DFT results

rev-vdW-DF2 run on surface reaction CH3N(CH)CH2* + O* ⟶ CH3N(C)CH2* + OH* on the Mo(110) slab (remark: this method missed its lab check) finished: activation barrier from the separately adsorbed reactants = 1.16 eV
optB88-vdW//rev-vdW-DF2 run on surface reaction CHCCHCCH* + O* ⟶ CHCCHCC* + OH* on the Ru(0001) slab (remark: the same calculation in rev-vdW-DF2 missed its lab check) finished: activation barrier from the separately adsorbed reactants = 1.80 eV
r2SCAN+rVV10//rev-vdW-DF2 run on the reaction CHCHCHCHCCHC* + O* → CCHCHCHCCHC* + OH* on Ir(111) (remark: the same calculation in rev-vdW-DF2 missed its lab check) finished: activation barrier from the separately adsorbed reactants = 1.74 eV
optB88-vdW//rev-vdW-DF2 run on chlorine-assisted abstraction N2H4* + Cl* → NH2NH* + HCl* on Rh(111) precovered with 6.0 Cl per nm², 1.01 nm² cell (remark: the same calculation in rev-vdW-DF2 missed its lab check on clean surfaces' barriers) finished: activation barrier from the separately adsorbed reactants = 1.48 eV, reverse activation barrier from the separately adsorbed products = 0.60 eV, energy of the transition state less that on the clean surface, both relative to the gas = 0.26 eV